Relaxed structures from a DFT study of these cases:
- a 2-atom Ru cluster on bare monoclinic WO3(001)
- a single Ru adatom on bare monoclinic WO3(001)
- a 3-atom Ru cluster on bare monoclinic WO3(001)
- a 4-atom Ru cluster on bare monoclinic WO3(001)
- a 5-atom Ru cluster on bare monoclinic WO3(001)
- a 6-atom Ru cluster on bare monoclinic WO3(001)

They can include metastable forms and reference structures, such as a clean host or a free molecule. Learned potentials proposed many of the starting structures, and made any amorphous part.

A slab (O96Ru2W32), relaxed in r2SCAN+rVV10 with the first 64 atoms held:
130
Lattice="10.4162 0 0 -0.0416 10.4161 0 0 0 34.3" pbc="T T F"
O 4.424 1.112 2
O 9.318 1.441 2.007
O 9.612 6.32 2
O 4.089 6.649 2.007
W 4.149 1.048 3.661
W 9.276 1.123 3.662
O 8.126 4.812 3.746
O 2.88 4.854 3.699
W 4.048 6.331 3.662
W 9.336 6.256 3.661
O 2.897 10.02 3.746
O 8.067 10.062 3.699
O 2.665 2.281 3.782
O 5.56 5.126 3.781
O 7.852 7.489 3.782
O 0.332 10.335 3.781
O 7.857 2.3 4.171
O 0.109 2.528 4.24
O 5.28 2.56 4.194
O 0.368 5.108 4.168
O 2.628 7.508 4.171
O 5.297 7.736 4.24
O 0.051 7.768 4.194
O 5.555 10.316 4.168
W 1.564 3.659 4.407
W 6.673 3.763 4.408
W 6.751 8.867 4.407
W 1.444 8.971 4.408
O 9.296 0.739 5.964
O 3.805 1.02 5.976
O 4.067 5.947 5.964
O 8.992 6.228 5.976
O 1.916 3.687 6.095
O 6.723 4.072 6.104
O 7.103 8.895 6.095
O 1.494 9.28 6.104
W 4.214 0.994 7.665
W 9.344 1.102 7.664
O 0.459 2.131 7.727
O 5.624 2.179 7.666
O 8.207 2.538 7.728
O 0.05 4.708 7.725
W 9.402 6.202 7.665
W 4.115 6.31 7.664
O 5.646 7.339 7.727
O 0.395 7.387 7.666
O 2.978 7.746 7.728
O 5.237 9.916 7.725
O 3.039 2.491 8.233
O 5.211 4.751 8.222
O 2.626 5.152 8.223
O 8.226 7.699 8.233
O -0.018 9.959 8.222
O 7.813 10.36 8.223
W 1.601 3.622 8.293
W 6.707 3.694 8.293
O 7.883 5.107 8.284
W 6.788 8.83 8.293
W 1.478 8.902 8.293
O 2.654 10.315 8.284
O 4.554 1.029 9.857
O 9.432 1.367 9.868
O 9.741 6.237 9.857
O 4.203 6.575 9.868
O 6.744 3.248 9.988
O 1.183 3.611 9.986
O 1.506 8.435 9.971
O 6.39 8.805 9.999
W 9.501 0.888 11.537
W 4.102 0.985 11.55
O 2.705 2.148 11.537
O 3.069 4.709 11.539
W 4.243 6.107 11.545
W 9.327 6.197 11.545
O 8.255 9.92 11.529
O 8.335 4.66 11.597
O 5.755 5.082 11.606
O 7.905 7.335 11.59
O 3.092 9.851 11.575
O 0.549 10.28 11.562
O 7.974 2.072 12.126
O 5.3 2.484 12.123
W 6.83 3.479 12.119
O 0.483 5.143 12.132
O 2.746 7.275 12.102
O 0.054 7.699 12.12
W 6.715 8.841 12.142
O 5.67 10.329 12.139
O 0.13 2.44 12.165
W 1.521 3.634 12.162
O 5.333 7.652 12.179
W 1.599 8.687 12.171
O 9.57 0.462 13.637
O 3.637 0.961 13.654
O 4.208 5.764 13.725
O 1.95 3.611 13.846
O 6.911 3.938 13.839
O 8.969 6.158 13.795
O 7.228 8.784 13.847
O 1.656 9.019 13.879
O 5.669 2.096 15.033
O 5.146 9.656 15.012
W 9.586 0.879 15.313
W 4.16 1.111 15.323
O 8.435 2.383 15.35
W 4.299 6.006 15.437
W 9.265 6.172 15.493
O 0.579 2.06 15.614
O 5.735 7.163 15.623
O 0.1 4.738 15.725
O 0.401 7.257 15.688
W 6.903 3.408 15.841
O 3.194 7.565 15.871
W 6.722 8.844 15.879
O 3.177 2.444 16.043
O 5.354 4.59 16.034
O 0.172 9.911 16.038
O 8.041 10.349 15.983
O 2.785 5.066 16.068
O 8.253 7.615 16.117
O 2.79 10.2 16.058
W 1.554 3.627 16.173
O 7.99 4.924 16.195
W 1.587 8.632 16.193
Ru 4.488 9.443 16.84
O 6.709 2.4 17.304
Ru 6.559 0.37 17.447
O 1.34 3.52 17.845
O 6.157 8.815 17.762
O 1.587 8.48 17.883

A slab (O96Ru2W32, net moment 3.9 μB), relaxed in r2SCAN+rVV10 with the first 64 atoms held:
130
Lattice="10.4162 0 0 -0.0416 10.4161 0 0 0 34.3" pbc="T T F"
O 4.424 1.112 2
O 9.318 1.441 2.007
O 9.612 6.32 2
O 4.089 6.649 2.007
W 4.149 1.048 3.661
W 9.276 1.123 3.662
O 8.126 4.812 3.746
O 2.88 4.854 3.699
W 4.048 6.331 3.662
W 9.336 6.256 3.661
O 2.897 10.02 3.746
O 8.067 10.062 3.699
O 2.665 2.281 3.782
O 5.56 5.126 3.781
O 7.852 7.489 3.782
O 0.332 10.335 3.781
O 7.857 2.3 4.171
O 0.109 2.528 4.24
O 5.28 2.56 4.194
O 0.368 5.108 4.168
O 2.628 7.508 4.171
O 5.297 7.736 4.24
O 0.051 7.768 4.194
O 5.555 10.316 4.168
W 1.564 3.659 4.407
W 6.673 3.763 4.408
W 6.751 8.867 4.407
W 1.444 8.971 4.408
O 9.296 0.739 5.964
O 3.805 1.02 5.976
O 4.067 5.947 5.964
O 8.992 6.228 5.976
O 1.916 3.687 6.095
O 6.723 4.072 6.104
O 7.103 8.895 6.095
O 1.494 9.28 6.104
W 4.214 0.994 7.665
W 9.344 1.102 7.664
O 0.459 2.131 7.727
O 5.624 2.179 7.666
O 8.207 2.538 7.728
O 0.05 4.708 7.725
W 9.402 6.202 7.665
W 4.115 6.31 7.664
O 5.646 7.339 7.727
O 0.395 7.387 7.666
O 2.978 7.746 7.728
O 5.237 9.916 7.725
O 3.039 2.491 8.233
O 5.211 4.751 8.222
O 2.626 5.152 8.223
O 8.226 7.699 8.233
O -0.018 9.959 8.222
O 7.813 10.36 8.223
W 1.601 3.622 8.293
W 6.707 3.694 8.293
O 7.883 5.107 8.284
W 6.788 8.83 8.293
W 1.478 8.902 8.293
O 2.654 10.315 8.284
O 4.554 1.029 9.857
O 9.432 1.367 9.868
O 9.741 6.237 9.857
O 4.203 6.575 9.868
O 6.746 3.241 9.975
O 1.192 3.588 9.987
O 1.516 8.47 9.987
O 6.395 8.793 9.996
W 9.47 0.911 11.547
W 4.139 1 11.546
O 3.069 4.707 11.525
W 4.254 6.093 11.545
W 9.327 6.185 11.548
O 8.261 9.924 11.541
O 2.714 2.13 11.594
O 8.332 4.654 11.596
O 5.777 5.092 11.569
O 7.922 7.347 11.623
O 3.1 9.882 11.627
O 0.528 10.309 11.626
O 7.968 2.083 12.146
O 5.288 2.507 12.108
O 0.51 5.146 12.11
O 2.754 7.301 12.133
O 0.076 7.706 12.114
O 5.688 10.347 12.092
O 0.113 2.455 12.169
W 6.823 3.503 12.183
W 1.521 3.622 12.167
O 5.337 7.647 12.202
W 1.599 8.703 12.162
W 6.715 8.843 12.166
O 9.463 0.534 13.74
O 3.892 0.966 13.73
O 4.257 5.639 13.655
O 9.039 6.092 13.692
O 1.93 3.551 13.855
O 6.839 3.907 13.88
O 7.159 8.91 13.868
O 1.629 9.093 13.885
O 5.851 7.188 15.322
W 9.452 0.853 15.434
W 4.191 0.978 15.428
W 4.138 6.015 15.356
W 9.404 6.132 15.379
O 0.489 7.272 15.524
O 3.168 7.572 15.466
O 8.302 2.329 15.636
O 5.633 2.167 15.662
O 0.145 4.69 15.674
O 0.454 2.008 15.758
O 5.364 9.933 15.761
O 2.78 4.984 15.954
O 8.375 7.592 15.97
W 1.597 8.744 16.02
O 2.816 10.183 16.042
O 3.076 2.313 16.101
O 8.051 5.035 16.145
W 6.842 8.777 16.051
O 0.128 9.861 16.115
W 1.557 3.486 16.201
W 6.914 3.481 16.206
O 8.003 10.236 16.173
O 5.406 4.842 16.296
Ru 5.929 6.642 17.201
O 1.871 8.27 17.704
O 6.611 8.503 17.828
O 6.959 3.195 17.871
O 1.368 3.58 17.877
Ru 3.881 7.628 17.874

A slab (O96Ru2W32, net moment 2 μB), relaxed in r2SCAN+rVV10 with the first 64 atoms held:
130
Lattice="10.4162 0 0 -0.0416 10.4161 0 0 0 34.3" pbc="T T F"
O 4.424 1.112 2
O 9.318 1.441 2.007
O 9.612 6.32 2
O 4.089 6.649 2.007
W 4.149 1.048 3.661
W 9.276 1.123 3.662
O 8.126 4.812 3.746
O 2.88 4.854 3.699
W 4.048 6.331 3.662
W 9.336 6.256 3.661
O 2.897 10.02 3.746
O 8.067 10.062 3.699
O 2.665 2.281 3.782
O 5.56 5.126 3.781
O 7.852 7.489 3.782
O 0.332 10.335 3.781
O 7.857 2.3 4.171
O 0.109 2.528 4.24
O 5.28 2.56 4.194
O 0.368 5.108 4.168
O 2.628 7.508 4.171
O 5.297 7.736 4.24
O 0.051 7.768 4.194
O 5.555 10.316 4.168
W 1.564 3.659 4.407
W 6.673 3.763 4.408
W 6.751 8.867 4.407
W 1.444 8.971 4.408
O 9.296 0.739 5.964
O 3.805 1.02 5.976
O 4.067 5.947 5.964
O 8.992 6.228 5.976
O 1.916 3.687 6.095
O 6.723 4.072 6.104
O 7.103 8.895 6.095
O 1.494 9.28 6.104
W 4.214 0.994 7.665
W 9.344 1.102 7.664
O 0.459 2.131 7.727
O 5.624 2.179 7.666
O 8.207 2.538 7.728
O 0.05 4.708 7.725
W 9.402 6.202 7.665
W 4.115 6.31 7.664
O 5.646 7.339 7.727
O 0.395 7.387 7.666
O 2.978 7.746 7.728
O 5.237 9.916 7.725
O 3.039 2.491 8.233
O 5.211 4.751 8.222
O 2.626 5.152 8.223
O 8.226 7.699 8.233
O -0.018 9.959 8.222
O 7.813 10.36 8.223
W 1.601 3.622 8.293
W 6.707 3.694 8.293
O 7.883 5.107 8.284
W 6.788 8.83 8.293
W 1.478 8.902 8.293
O 2.654 10.315 8.284
O 4.554 1.029 9.857
O 9.432 1.367 9.868
O 9.741 6.237 9.857
O 4.203 6.575 9.868
O 6.748 3.238 9.975
O 1.164 3.59 9.981
O 1.514 8.465 9.987
O 6.384 8.799 9.999
W 9.458 0.902 11.545
W 4.12 1.015 11.54
O 2.707 2.159 11.545
O 3.025 4.715 11.47
W 4.226 6.074 11.542
W 9.328 6.197 11.547
O 8.24 9.927 11.535
O 8.326 4.672 11.605
O 5.754 5.072 11.569
O 7.918 7.351 11.595
O 3.086 9.891 11.598
O 0.516 10.302 11.603
O 7.978 2.08 12.119
O 5.298 2.488 12.12
O 0.484 5.141 12.121
O 2.759 7.315 12.136
O 0.082 7.708 12.116
W 6.691 8.826 12.136
O 5.656 10.323 12.127
O 0.124 2.435 12.203
W 6.829 3.499 12.17
W 1.506 3.624 12.166
O 5.334 7.625 12.194
W 1.598 8.719 12.154
O 4.208 5.516 13.631
O 3.732 1.022 13.66
O 9.036 6.175 13.739
O 9.444 0.481 13.768
O 1.958 3.617 13.849
O 7.179 8.813 13.846
O 6.916 3.877 13.864
O 1.605 9.178 13.87
O 2.722 7.269 14.995
O 5.396 7.518 15.159
W 4.182 1.061 15.326
W 4.33 6.057 15.291
O 5.598 10.273 15.331
W 9.312 6.203 15.445
W 9.503 0.8 15.465
O 0.214 2.298 15.575
O 5.408 2.419 15.6
O 0.381 5.027 15.68
O 8.095 2.079 15.767
O 0.119 7.583 15.75
W 1.748 8.628 15.916
W 6.712 8.824 15.894
O 2.847 2.185 16.047
O 5.649 5.01 16.006
O 7.915 7.334 16.042
O 8.303 4.773 16.136
O 3.163 10.051 16.118
O 0.412 10.152 16.093
W 1.524 3.547 16.153
W 6.905 3.487 16.195
O 3.016 4.852 16.202
O 8.158 9.969 16.183
Ru 2.404 6.543 17.182
O 5.781 8.699 17.41
Ru 3.731 8.513 17.544
O 1.23 3.557 17.822
O 6.769 3.263 17.862
O 1.757 8.351 17.857

A slab (O96Ru2W32, net moment 1.3 μB), relaxed in r2SCAN+rVV10 with the first 64 atoms held:
130
Lattice="10.4162 0 0 -0.0416 10.4161 0 0 0 34.3" pbc="T T F"
O 4.424 1.112 2
O 9.318 1.441 2.007
O 9.612 6.32 2
O 4.089 6.649 2.007
W 4.149 1.048 3.661
W 9.276 1.123 3.662
O 8.126 4.812 3.746
O 2.88 4.854 3.699
W 4.048 6.331 3.662
W 9.336 6.256 3.661
O 2.897 10.02 3.746
O 8.067 10.062 3.699
O 2.665 2.281 3.782
O 5.56 5.126 3.781
O 7.852 7.489 3.782
O 0.332 10.335 3.781
O 7.857 2.3 4.171
O 0.109 2.528 4.24
O 5.28 2.56 4.194
O 0.368 5.108 4.168
O 2.628 7.508 4.171
O 5.297 7.736 4.24
O 0.051 7.768 4.194
O 5.555 10.316 4.168
W 1.564 3.659 4.407
W 6.673 3.763 4.408
W 6.751 8.867 4.407
W 1.444 8.971 4.408
O 9.296 0.739 5.964
O 3.805 1.02 5.976
O 4.067 5.947 5.964
O 8.992 6.228 5.976
O 1.916 3.687 6.095
O 6.723 4.072 6.104
O 7.103 8.895 6.095
O 1.494 9.28 6.104
W 4.214 0.994 7.665
W 9.344 1.102 7.664
O 0.459 2.131 7.727
O 5.624 2.179 7.666
O 8.207 2.538 7.728
O 0.05 4.708 7.725
W 9.402 6.202 7.665
W 4.115 6.31 7.664
O 5.646 7.339 7.727
O 0.395 7.387 7.666
O 2.978 7.746 7.728
O 5.237 9.916 7.725
O 3.039 2.491 8.233
O 5.211 4.751 8.222
O 2.626 5.152 8.223
O 8.226 7.699 8.233
O -0.018 9.959 8.222
O 7.813 10.36 8.223
W 1.601 3.622 8.293
W 6.707 3.694 8.293
O 7.883 5.107 8.284
W 6.788 8.83 8.293
W 1.478 8.902 8.293
O 2.654 10.315 8.284
O 4.554 1.029 9.857
O 9.432 1.367 9.868
O 9.741 6.237 9.857
O 4.203 6.575 9.868
O 6.74 3.271 9.984
O 1.205 3.58 9.991
O 1.51 8.478 9.983
O 6.396 8.79 10.001
O 8.233 9.93 11.538
W 4.198 1.028 11.553
W 9.446 0.978 11.553
O 2.72 2.133 11.628
O 3.032 4.729 11.578
W 4.208 6.174 11.573
W 9.399 6.215 11.558
O 7.914 7.328 11.647
O 0.467 10.28 11.634
O 8.303 4.687 11.65
O 5.698 5.068 11.688
O 3.073 9.915 11.658
O 7.954 2.082 12.112
O 5.31 2.485 12.118
O 0.466 5.09 12.114
O 2.728 7.328 12.108
O 0.079 7.685 12.114
W 6.762 8.832 12.094
O 5.657 10.308 12.093
O 0.128 2.423 12.186
W 1.577 3.609 12.184
W 6.843 3.575 12.194
O 5.333 7.657 12.161
W 1.6 8.794 12.173
O 3.867 0.948 13.75
O 4.125 5.806 13.726
O 9.404 0.472 13.767
O 9.071 6.087 13.764
O 7.176 8.872 13.848
O 1.928 3.561 13.898
O 6.919 3.849 13.924
O 1.59 9.149 13.892
O 6.296 6.801 14.975
W 4.231 0.949 15.424
W 9.501 6.128 15.426
W 9.389 0.728 15.462
W 4.116 5.991 15.467
O 0.566 7.207 15.527
O 3.11 7.662 15.481
O 5.738 1.994 15.626
O 5.285 9.801 15.631
O 0.479 1.92 15.736
O 8.387 2.319 15.698
O 0.123 4.605 15.708
W 6.825 8.481 15.785
O 5.368 4.561 16.028
O 3.161 2.354 16.057
O 2.734 5.022 16.108
O 8.533 7.611 16.057
W 1.627 8.748 16.117
O 0.077 9.811 16.142
O 7.902 10.165 16.056
W 1.556 3.394 16.17
W 6.959 3.435 16.166
O 2.816 10.227 16.165
O 8.06 5.047 16.279
Ru 6.205 6.277 16.851
Ru 4.618 8.099 16.862
O 6.489 8.095 17.706
O 6.87 3.136 17.832
O 1.362 3.414 17.848
O 1.752 8.299 17.757

A slab (O96Ru2W32, net moment 1.9 μB), relaxed in r2SCAN+rVV10 with the first 64 atoms held:
130
Lattice="10.4162 0 0 -0.0416 10.4161 0 0 0 34.3" pbc="T T F"
O 4.424 1.112 2
O 9.318 1.441 2.007
O 9.612 6.32 2
O 4.089 6.649 2.007
W 4.149 1.048 3.661
W 9.276 1.123 3.662
O 8.126 4.812 3.746
O 2.88 4.854 3.699
W 4.048 6.331 3.662
W 9.336 6.256 3.661
O 2.897 10.02 3.746
O 8.067 10.062 3.699
O 2.665 2.281 3.782
O 5.56 5.126 3.781
O 7.852 7.489 3.782
O 0.332 10.335 3.781
O 7.857 2.3 4.171
O 0.109 2.528 4.24
O 5.28 2.56 4.194
O 0.368 5.108 4.168
O 2.628 7.508 4.171
O 5.297 7.736 4.24
O 0.051 7.768 4.194
O 5.555 10.316 4.168
W 1.564 3.659 4.407
W 6.673 3.763 4.408
W 6.751 8.867 4.407
W 1.444 8.971 4.408
O 9.296 0.739 5.964
O 3.805 1.02 5.976
O 4.067 5.947 5.964
O 8.992 6.228 5.976
O 1.916 3.687 6.095
O 6.723 4.072 6.104
O 7.103 8.895 6.095
O 1.494 9.28 6.104
W 4.214 0.994 7.665
W 9.344 1.102 7.664
O 0.459 2.131 7.727
O 5.624 2.179 7.666
O 8.207 2.538 7.728
O 0.05 4.708 7.725
W 9.402 6.202 7.665
W 4.115 6.31 7.664
O 5.646 7.339 7.727
O 0.395 7.387 7.666
O 2.978 7.746 7.728
O 5.237 9.916 7.725
O 3.039 2.491 8.233
O 5.211 4.751 8.222
O 2.626 5.152 8.223
O 8.226 7.699 8.233
O -0.018 9.959 8.222
O 7.813 10.36 8.223
W 1.601 3.622 8.293
W 6.707 3.694 8.293
O 7.883 5.107 8.284
W 6.788 8.83 8.293
W 1.478 8.902 8.293
O 2.654 10.315 8.284
O 4.554 1.029 9.857
O 9.432 1.367 9.868
O 9.741 6.237 9.857
O 4.203 6.575 9.868
O 6.749 3.268 10.002
O 1.194 3.617 9.994
O 1.51 8.454 9.982
O 6.401 8.815 10.012
W 4.144 1.014 11.546
W 9.5 0.968 11.548
W 9.371 6.228 11.548
O 2.708 2.156 11.553
O 3.049 4.743 11.592
W 4.238 6.183 11.554
O 7.904 7.343 11.607
O 3.064 9.885 11.622
O 8.23 9.95 11.583
O 0.497 10.258 11.605
O 8.297 4.691 11.671
O 5.703 5.057 11.664
O 7.969 2.088 12.129
O 5.308 2.466 12.121
W 6.834 3.53 12.127
O 0.439 5.108 12.14
O 2.734 7.291 12.099
O 0.065 7.684 12.123
W 6.763 8.856 12.116
O 0.144 2.431 12.162
W 1.575 3.651 12.159
O 5.342 7.645 12.172
W 1.609 8.745 12.178
O 5.63 10.301 12.154
O 9.565 0.483 13.68
O 3.601 1.011 13.671
O 4.184 5.817 13.772
O 8.959 6.198 13.816
O 1.934 3.619 13.87
O 6.861 3.876 13.9
O 7.218 8.776 13.87
O 1.652 9.023 13.91
O 5.15 9.697 15.053
O 5.69 1.981 15.232
W 9.579 0.885 15.346
W 4.099 1.121 15.329
O 8.416 2.387 15.409
W 4.284 6.027 15.472
W 9.282 6.203 15.497
O 0.544 2.089 15.652
O 0.087 4.753 15.716
O 5.758 7.17 15.661
O 0.417 7.274 15.701
W 6.737 8.832 15.838
W 6.928 3.463 15.896
O 3.248 7.629 15.934
O 3.153 2.48 16.042
O 5.347 4.591 16.032
O 8.019 10.333 16.016
O 2.766 5.117 16.085
O 8.258 7.634 16.133
O 0.173 9.928 16.071
O 2.811 10.22 16.132
W 1.537 3.65 16.162
O 7.991 4.957 16.222
W 1.584 8.651 16.205
Ru 4.53 9.468 16.896
O 6.769 2.568 17.435
Ru 6.538 0.507 17.468
O 1.333 3.563 17.838
O 6.275 8.932 17.753
O 1.574 8.484 17.894

A slab (O96Ru2W32, net moment 3.9 μB), relaxed in r2SCAN+rVV10 with the first 64 atoms held:
130
Lattice="10.4162 0 0 -0.0416 10.4161 0 0 0 34.3" pbc="T T F"
O 4.424 1.112 2
O 9.318 1.441 2.007
O 9.612 6.32 2
O 4.089 6.649 2.007
W 4.149 1.048 3.661
W 9.276 1.123 3.662
O 8.126 4.812 3.746
O 2.88 4.854 3.699
W 4.048 6.331 3.662
W 9.336 6.256 3.661
O 2.897 10.02 3.746
O 8.067 10.062 3.699
O 2.665 2.281 3.782
O 5.56 5.126 3.781
O 7.852 7.489 3.782
O 0.332 10.335 3.781
O 7.857 2.3 4.171
O 0.109 2.528 4.24
O 5.28 2.56 4.194
O 0.368 5.108 4.168
O 2.628 7.508 4.171
O 5.297 7.736 4.24
O 0.051 7.768 4.194
O 5.555 10.316 4.168
W 1.564 3.659 4.407
W 6.673 3.763 4.408
W 6.751 8.867 4.407
W 1.444 8.971 4.408
O 9.296 0.739 5.964
O 3.805 1.02 5.976
O 4.067 5.947 5.964
O 8.992 6.228 5.976
O 1.916 3.687 6.095
O 6.723 4.072 6.104
O 7.103 8.895 6.095
O 1.494 9.28 6.104
W 4.214 0.994 7.665
W 9.344 1.102 7.664
O 0.459 2.131 7.727
O 5.624 2.179 7.666
O 8.207 2.538 7.728
O 0.05 4.708 7.725
W 9.402 6.202 7.665
W 4.115 6.31 7.664
O 5.646 7.339 7.727
O 0.395 7.387 7.666
O 2.978 7.746 7.728
O 5.237 9.916 7.725
O 3.039 2.491 8.233
O 5.211 4.751 8.222
O 2.626 5.152 8.223
O 8.226 7.699 8.233
O -0.018 9.959 8.222
O 7.813 10.36 8.223
W 1.601 3.622 8.293
W 6.707 3.694 8.293
O 7.883 5.107 8.284
W 6.788 8.83 8.293
W 1.478 8.902 8.293
O 2.654 10.315 8.284
O 4.554 1.029 9.857
O 9.432 1.367 9.868
O 9.741 6.237 9.857
O 4.203 6.575 9.868
O 6.744 3.268 9.998
O 1.206 3.581 9.995
O 1.521 8.463 9.984
O 6.418 8.789 10.008
W 4.146 1.06 11.547
W 9.353 6.264 11.544
W 9.414 1.001 11.56
O 3.028 2.527 11.625
O 2.65 5.128 11.633
O 7.907 5.075 11.564
W 4.159 6.221 11.56
O 0.079 9.956 11.613
O 2.679 10.283 11.578
O 5.306 4.766 11.65
O 8.218 7.735 11.674
O 7.846 10.327 11.67
O 0.441 2.127 12.125
O 8.258 2.494 12.122
W 6.797 3.613 12.131
O 0.057 4.784 12.124
O 5.634 7.349 12.143
O 3.042 7.706 12.121
O 5.262 9.996 12.114
O 5.605 2.188 12.175
W 1.528 3.654 12.171
O 0.38 7.37 12.16
W 1.561 8.82 12.17
W 6.713 8.865 12.178
O 9.364 0.601 13.741
O 3.735 1.007 13.728
O 4.063 5.85 13.746
O 8.928 6.225 13.739
O 1.868 3.668 13.887
O 6.804 4.036 13.881
O 1.51 9.175 13.88
O 7.009 8.915 13.953
O 5.591 2.237 15.342
W 3.976 1.048 15.441
W 9.382 0.98 15.416
W 4.072 6.181 15.426
W 9.331 6.203 15.403
O 8.272 2.482 15.515
O 0.062 4.762 15.613
O 0.343 7.352 15.639
O 5.564 7.368 15.64
O 0.424 2.104 15.688
O 2.977 7.663 15.671
O 5.286 10.08 15.798
W 6.775 3.704 15.922
W 6.762 8.738 16.029
O 3.05 2.477 16.113
O 5.298 4.842 16.064
O 2.699 5.121 16.097
O 8.238 7.644 16.065
O -0.01 9.983 16.102
O 2.667 10.304 16.088
O 7.845 10.404 16.147
W 1.492 3.636 16.178
O 7.98 5.092 16.187
W 1.481 8.791 16.178
Ru 6.072 1.135 17.098
O 6.701 3.012 17.588
O 1.209 3.639 17.845
O 1.532 8.518 17.849
O 6.476 8.728 17.81
Ru 5.931 10.242 18.913

A slab (O96Ru2W32), relaxed in PBEsol with the first 64 atoms held:
130
Lattice="10.4162 0 0 -0.0416 10.4161 0 0 0 34.3" pbc="T T F"
O 4.424 1.112 2
O 9.318 1.441 2.007
O 9.612 6.32 2
O 4.089 6.649 2.007
W 4.149 1.048 3.661
W 9.276 1.123 3.662
O 8.126 4.812 3.746
O 2.88 4.854 3.699
W 4.048 6.331 3.662
W 9.336 6.256 3.661
O 2.897 10.02 3.746
O 8.067 10.062 3.699
O 2.665 2.281 3.782
O 5.56 5.126 3.781
O 7.852 7.489 3.782
O 0.332 10.335 3.781
O 7.857 2.3 4.171
O 0.109 2.528 4.24
O 5.28 2.56 4.194
O 0.368 5.108 4.168
O 2.628 7.508 4.171
O 5.297 7.736 4.24
O 0.051 7.768 4.194
O 5.555 10.316 4.168
W 1.564 3.659 4.407
W 6.673 3.763 4.408
W 6.751 8.867 4.407
W 1.444 8.971 4.408
O 9.296 0.739 5.964
O 3.805 1.02 5.976
O 4.067 5.947 5.964
O 8.992 6.228 5.976
O 1.916 3.687 6.095
O 6.723 4.072 6.104
O 7.103 8.895 6.095
O 1.494 9.28 6.104
W 4.214 0.994 7.665
W 9.344 1.102 7.664
O 0.459 2.131 7.727
O 5.624 2.179 7.666
O 8.207 2.538 7.728
O 0.05 4.708 7.725
W 9.402 6.202 7.665
W 4.115 6.31 7.664
O 5.646 7.339 7.727
O 0.395 7.387 7.666
O 2.978 7.746 7.728
O 5.237 9.916 7.725
O 3.039 2.491 8.233
O 5.211 4.751 8.222
O 2.626 5.152 8.223
O 8.226 7.699 8.233
O -0.018 9.959 8.222
O 7.813 10.36 8.223
W 1.601 3.622 8.293
W 6.707 3.694 8.293
O 7.883 5.107 8.284
W 6.788 8.83 8.293
W 1.478 8.902 8.293
O 2.654 10.315 8.284
O 4.554 1.029 9.857
O 9.432 1.367 9.868
O 9.741 6.237 9.857
O 4.203 6.575 9.868
O 6.743 3.285 10.014
O 1.223 3.61 10.006
O 1.504 8.482 9.994
O 6.426 8.803 10.024
W 4.169 1.004 11.566
W 9.483 0.995 11.564
O 2.731 2.17 11.6
O 8.297 4.708 11.649
O 3.05 4.756 11.632
W 4.219 6.211 11.569
W 9.401 6.217 11.561
O 3.048 9.906 11.642
O 8.228 9.962 11.598
O 5.691 5.064 11.685
O 7.926 7.35 11.662
O 0.479 10.266 11.661
O 7.976 2.113 12.118
O 5.329 2.465 12.13
W 6.827 3.564 12.102
O 0.448 5.1 12.129
O 2.742 7.318 12.083
O 0.08 7.679 12.118
W 6.785 8.846 12.117
O 5.631 10.292 12.129
O 0.15 2.435 12.158
W 1.597 3.636 12.179
O 5.354 7.645 12.175
W 1.595 8.772 12.198
O 9.511 0.517 13.716
O 3.658 0.98 13.695
O 4.149 5.865 13.799
O 1.902 3.603 13.905
O 6.916 3.954 13.883
O 9.032 6.174 13.853
O 7.208 8.821 13.893
O 1.635 8.981 13.941
O 5.626 2.181 15.001
O 5.073 9.633 15.006
W 9.532 0.912 15.391
W 4.185 1.118 15.357
O 8.391 2.406 15.404
W 4.252 6.045 15.51
W 9.283 6.185 15.553
O 0.518 2.071 15.722
O 5.742 7.179 15.655
W 6.864 3.473 15.814
O 0.092 4.741 15.803
O 0.406 7.263 15.824
W 6.708 8.829 15.832
O 3.153 2.435 16.083
O 5.334 4.635 16.083
O 2.755 5.092 16.094
O 3.225 7.616 16.066
O 8.242 7.641 16.123
O 0.123 9.917 16.08
O 2.784 10.207 16.101
W 1.554 3.613 16.209
O 7.972 4.951 16.221
O 7.965 10.397 16.16
W 1.547 8.688 16.275
Ru 4.48 9.407 16.83
Ru 6.408 0.445 17.33
O 6.641 2.416 17.285
O 6.166 8.891 17.752
O 1.381 3.531 17.895
O 1.547 8.59 17.977
